With DFT-PBE, we obtain for a sheet of MnPS3 (+1.5% biaxial strain in its plane) a CBM depth below vacuum of 5.16 eV.

Calculations on a free-standing 2D crystal of WMoS4 with DFT-PBEsol yield a CBM depth below vacuum of 4.01 eV.

Calculations on a sheet of Sc2SeTe2 with DFT-PBEsol yield a CBM depth below vacuum of 4.66 eV.

With HSE03, we obtain for a free-standing 2D crystal of GaS (lattice parameters set to GaSe values) a CBM depth below vacuum of 4.45 eV.

Calculations on a free-standing 2D crystal of InSbTe3 (strained +1.6% along both in-plane axes) with DFT-PBE (remark: doubtful) yield a CBM depth below vacuum of 4.93 eV.

Calculations on a sheet of In2TeSe (-3% biaxial strain in its plane) with DFT-PBEsol (remark: doubtful) yield a CBM depth below vacuum of 4.13 eV.

With DFT-HSE06, we obtain for a free-standing 2D crystal of Bi2ScSbSe2Te4 (remark: doubtful) a CBM depth below vacuum of 4.47 eV.

With DFT-r2SCAN, we obtain for a free-standing 2D crystal of Sn2PtSSe5 (strained +1.5% along both in-plane axes) (remark: doubtful) a CBM depth below vacuum of 4.79 eV.

With HSE06@PBE, we obtain for a free-standing 2D crystal of BiSb3Se6 (strained +0.75% along both in-plane axes) a CBM depth below vacuum of 4.80 eV.

Calculations on a free-standing 2D crystal of ScGe2SbS5 with DFT-r2SCAN (remark: doubtful) yield a CBM depth below vacuum of 5.60 eV.

Calculations on a sheet of Bi2Te2Se (+1.6% biaxial strain in its plane) with PBE0@PBE yield a CBM depth below vacuum of 4.35 eV.

With HSEsol, we obtain for a free-standing 2D crystal of WSe2 a CBM depth below vacuum of 3.62 eV.

Calculations on a sheet of SnSSe with DFT-r2SCAN (remark: doubtful) yield a CBM depth below vacuum of 5.73 eV.

Calculations on a free-standing 2D crystal of GeSb2SeTe3 (uniaxial ΔL/L_0 = +1.2% along the in-plane direction orthogonal to a shortest lattice vector) with PBE0@PBE (remark: doubtful) yield a CBM depth below vacuum of 4.67 eV.

Calculations on a sheet of BiSbSeTe2 (+3% biaxial strain in its plane) with r2SCAN+D3(BJ) (remark: doubtful) yield a CBM depth below vacuum of 4.94 eV.

Calculations on a free-standing 2D crystal of InI with PW91 yield a CBM depth below vacuum of 2.80 eV.

Calculations on a free-standing 2D crystal of Cd2AsI with DFT-HSE06 (remark: doubtful) yield a CBM depth below vacuum of 3.81 eV.

With DFT-r2SCAN, we obtain for a free-standing 2D crystal of AlFeP2S6 a CBM depth below vacuum of 3.80 eV.

With revPBE, we obtain for a free-standing 2D crystal of PbSnO2 (uniaxially strained by -0.75% along a shortest lattice vector) (remark: doubtful) a CBM depth below vacuum of 3.03 eV.

Calculations on a sheet of PtTe2 with PW91 yield a CBM depth below vacuum of 3.98 eV.

With DFT-r2SCAN, we obtain for a sheet of Mo3S4Se2 (-1% biaxial strain in its plane) (remark: doubtful) a CBM depth below vacuum of 4.40 eV.

Calculations on a free-standing 2D crystal of SnSe (strained -2% along both in-plane axes) with HSE06@PBE yield a CBM depth below vacuum of 3.05 eV.

Calculations on a free-standing 2D crystal of Pb2SSe (lattice parameters set to Sn2SSe values) with HSE06@PBE (remark: doubtful: the k-points may have missed a band edge, or a crossing of bands) yield a CBM depth below vacuum of 3.49 eV.

Calculations on a sheet of Bi4Te3Se3 with PBEsol+D3 yield a CBM depth below vacuum of 4.96 eV.